DFT results

compound, system, method, remark, segregation energy from its most stable site in bulk Rh (negative if bound) (most stable site) [eV]
Zn impurity in the coherent twin boundary (Σ3 [1-10](111) symmetric tilt) of FCC Rh, 1.33 at/nm² of solute, PBEsol, the same calculation in r2SCAN missed its lab check, -0.11